{"formula": "tetragonal Rb2SiH5F", "sg": "I4mm, no. 107", "case": "neutral Rb vacancy, 36-atom host supercell", "xc": "DD-PBE0", "calculated electronic gap between occupied and empty levels [eV]": 0.000}